bare Cu(111), reaction HfI4 → HfI3* + I* at a full inhibitor layer of pyridine (bound by pyridine → C5H4N* + ½ H2; 4.7 per nm²), 1.48 nm² cell, gas at 10 Pa | transition-state theory on optB88-vdW//r²SCAN+rVV10 (remark: not checked against measurements; the inhibitors move aside, over an unknown barrier; with estimated vibrations) | Arrhenius activation energy of the reaction from the adsorbed state (250 °C) 1.19 eV | log10 of the rate constant of the reaction from the adsorbed state in s⁻¹ (250 °C) 1.3 | log10 of the reverse rate constant in s⁻¹ (250 °C) 10.9 | log10 of the forward rate per site in s⁻¹, ignoring the reverse reaction (250 °C) -6.3
isolated H⁰–Br⁰ atom pair, lowest electronic state found, positive if the Br end is positive | scalar-relativistic r²SCAN | dipole moment (1.2 Å apart) -0.73 D
gaseous BMe2Cl, name: chlorodimethylborane | PBE0-D3(BJ)//ωB97X-D3(BJ) | vertical ionization energy 10.49 eV | adiabatic ionization energy 10.08 eV
As dangling bond backed by one As atom, one Ga atom and one In atom near the Al2O3 interface with the As-terminated (001) face of In0.5Ga0.5As, 1.3 Å into the In0.5Ga0.5As from interface 1, the upper As-terminated (001) face of In0.5Ga0.5As against Al2O3, total charge 0, reaction: As• + HF → As-F + H | RPBE (remark: one path at one site in one model; the released atom ends up bonded, not free; an end point may not be fully relaxed; may include a change elsewhere in the stack; more than one step, with one saddle converged; the path dips below its start; not checked against measurements) | forward barrier 1.05 eV
alpha-tin monoxide (space group P4/nmm), vanadium incorporated on the tin sublattice | HSE06 (remark: this method missed its lab check) | only stable charge 0.00 e
aqueous HF + H3O⁺ etch step on SiN_x (cage cluster Si4(NH)6, Si-N bond broken at corner SiF-NH, other corners H-passivated), 3 further explicit waters, etchant at 1 mol/L, its parts already together, an alternative to the lowest path found, associative path | PBE0-D3(BJ)/SMD//B3LYP-D4 (remark: this method missed its lab check; ωB97M-V's Si-N barriers are far below those from measured etch rates) | Gibbs energy barrier at 25 °C (largest rise from the reactants or any minimum reached first) 27.8 kJ/mol
gas-phase dissociative ionization e⁻ + BCl2(NHtBu) → BCl2⁺ + NHtBu + 2 e⁻ | ωB97M-V//ωB97X-D3(BJ) (remark: not checked against measurements) | thermochemical threshold energy at 0 K 12.85 eV
clean silicon (001) 2×1 surface with one arsenic atom just beneath the site, reaction SiH3CH3(g) → SiH2CH3* + H* (dissociative adsorption) at the two atoms of one dimer (bare Si and bare Si), 2.36 nm² cell | transition-state theory on rev-vdW-DF2//r²SCAN+rVV10 (remark: r2SCAN+rVV10 missed its lab check on barriers) | log10 of the rate of crossing the barrier in s⁻¹ (from the gas at 1 Torr, per free site, 400 °C) 1.7 | log10 of the rate of crossing the barrier in s⁻¹ (from the gas at 1 Torr, per free site, 600 °C) 1.7 | log10 of the rate of crossing the barrier in s⁻¹ (from the gas at 1 Torr, per free site, 800 °C) 1.8 | log10 of the rate of crossing the barrier in s⁻¹ (from the gas at 1 Torr, per free site, 1000 °C) 1.8
gaseous GaH3(thf), name: trihydrido(tetrahydrofuran)gallium | ωB97M-V//ωB97X-D3(BJ) (remark: not checked against measurements) | vertical ionization energy 9.90 eV | adiabatic ionization energy 8.68 eV
H-covered GaN(0001), with one Al atom in the nearest like top site that isn't bonded to the site, reaction H* + H* → H2(g) (recombinative desorption) at two neighbouring top atoms (Ga-H and Ga-H), H on three top atoms in four, 1.05 nm² cell | RPBE//r²SCAN+rVV10 (remark: not checked against measurements) | reaction energy (to the separated products) 1.97 eV | reaction energy (to the adsorbed products, before desorption) 2.02 eV | desorption energy of the gaseous product -0.06 eV
excess hydrogen atom in a-TaN, in one cell, at the highest saddle of the easiest endless path, with nearby atoms Ta 1.82, Ta 1.83, Ta 1.85 Å away, without zero-point energy | r²SCAN (remark: not checked against measurements; for H in metallic glasses such barriers are mostly above the measured ones; a learned potential made the glass) | activation energy of permeation (per atom, from H2 gas) 0.67 eV | activation energy of diffusion 0.93 eV
N on O's site in amorphous In-Ga-Zn oxide (In:Ga:Zn = 2:1:1), at an O site originally bonded to Zn at 1.94 Å, In at 2.12 Å, In at 2.14 Å, In at 2.19 Å | HSE06 (relaxed in HSE06) (remark: a learned potential made the glass; not checked against measurements, and a related check on crystals missed; one site in one model) | reaction energy of filling the O vacancy (negative if favourable) (from ½N2, charge 0 when empty and -1 when filled, Fermi level at the conduction band minimum) 0.25 eV | reaction energy of filling the O vacancy (negative if favourable) (from ½N2, charge +2 when empty and -1 when filled, Fermi level at the conduction band minimum) -0.11 eV
NO on CH3-passivated amorphous SiO2 with 4.1 Si-bound CH3 groups per square nanometre, coverage 0.69 per nm², intact | r²SCAN+rVV10 (remark: one small patch, and a learned potential made the glass; at best metastable, as a reacted form is lower in r2SCAN+rVV10) | shortest nonbonded distance from adsorbate N to surface O 2.88 Å | largest change in N-O bond length on adsorption 0.001 Å
HCl adsorbed on bare InP(110), coverage 0.68 per nm², intact | RPBE-D3//r²SCAN+rVV10 (remark: the same calculation in r2SCAN+rVV10 missed its lab check; at best metastable, as a reacted form is lower in r2SCAN+rVV10) | adsorption energy (negative if bound) -0.23 eV
hydroxylated (0001) surface of α-Al2O3 with a bridging OH density of 15.3 nm⁻², etch step *Al + *OH + HCl(g) + H2O(g) → *Al-Cl + H2O(g) + H2O(g) (HCl turning OH into H2O, with H2O as the proton's relay), 1.37 nm² cell | r²SCAN+rVV10 (remark: not checked against measurements; a barrierless path may exist; a higher saddle may lie on the way; a lower path may exist; the saddle covers only a later part of the step; the saddle covers only part of the step; the saddle may be that of another motion) | reverse barrier (from the adsorbed products) 0.46 eV
4H-silicon carbide, O(i) defect, 4H polytype, charge -1, spin 1/2, about Cs symmetry, nucleus: C with 4 Si at 1.82 to 1.88 Å, 1.88 Å from the atom with the most spin | DD-PBE0 on HSE06 geometries (remark: this charge is never the stable one; probably depends on the cell's size; rough, as it's sensitive to the k-mesh) | isotropic ¹³C hyperfine coupling a 24.5 MHz | axial ¹³C hyperfine coupling b (A∥ = a + 2b) 1.80 MHz
gas-phase dissociation GaMe2(iBu)⁺ → GaMe2 + iBu⁺ (rearranged) | ωB97M-V//ωB97X-D3(BJ) (remark: not checked against measurements) | dissociation energy at 0 K 1.43 eV
amorphous In-Zn mixed oxide with a molar In-to-Zn ratio of 5:1, O atom (bonded to 3 In; to 3 In and 1 Zn without the defect; 3.63 Å from the defect) at an O vacancy holding one H (charge +1; as H on metal; the missing O was bonded to 4 In; nearest metals In at 2.0 Å, In at 2.2 Å, In at 2.8 Å, In at 3.0 Å and In at 3.6 Å) | r²SCAN (remark: such values missed their lab check; a learned potential made the glass) | quadrupole coupling C_Q of ¹⁷O 3.80 MHz | field-gradient asymmetry η 0.20
cubic ZrRu3C (space group Pm-3m), r2SCAN structure | HSE06 + Boltzmann transport with a constant mean free path (remark: the same calculation in r2SCAN missed its lab check; the mean Hall coefficient's sign depends on the scattering that is assumed) | ordinary weak-field Hall coefficient at 295 K (negative if electron-like) -0.286 ×10⁻¹⁰ m³/C
gas-phase electron–RhOI collision process yielding the RhO⁺ fragment ion, a neutral I atom and 2 free electrons | CCSD(T)//ωB97X-D3(BJ) (remark: not checked against measurements; some of this molecule's thresholds have a large triples correction) | thermochemical threshold energy at 0 K 10.96 eV
B4 zinc oxide, Sn(Zn) defect, charge +1, spin 1/2, about C3v symmetry, nucleus: Zn with 4 O at 1.95 to 2.04 Å, 3.31 Å from the atom with the most spin, mean of 3 alike | PBEsol on HSE06 geometries (remark: probably depends on the cell's size; the isotropic part lacks core polarization) | isotropic ⁶⁷Zn hyperfine coupling a 13.7 MHz | axial ⁶⁷Zn hyperfine coupling b (A∥ = a + 2b) 0.19 MHz
cubic iridium (space group Fm-3m), Ir vacancy at the 1/2⟨110⟩ edge dislocation line, Burgers vector 1/2⟨110⟩, line along ⟨112⟩, glide plane (111), one defect per 9.4 Å of line | r²SCAN on PBEsol geometries (remark: this method missed its lab check in other metals) | binding energy to the dislocation (positive if they attract) 0.95 eV
substitutional C on the N site (C_N) in freestanding monolayer h-BN | HSE06 (remark: such values missed their lab check) | transition level above valence band (+1/0) -0.51 eV | transition level relative to the vacuum level (+1/0) -7.07 eV | transition level above valence band (0/-1) 3.07 eV | transition level relative to the vacuum level (0/-1) -3.50 eV
wurtzite GaN with La on 25% of the cation sites, stress-free, one quasi-random Ga36La12N48 cell, lowest unconstrained path found for polarization reversal in 48 formula units | r²SCAN+rVV10 | volume per cation site (at the transition state) 27.21 Å³ | c/a ratio (at the transition state) 1.614 | calculated band gap (at the transition state) 1.52 eV